Calculated properties

[DFT-r2SCAN] monoclinic Cu2CdSnSeS3 (space group #8): atomic volume = 22.0 A^3/atom
[DFT-r2SCAN] tetragonal LaNi2In2 intermetallic (space group #129): atomic volume = 20.6 A^3/atom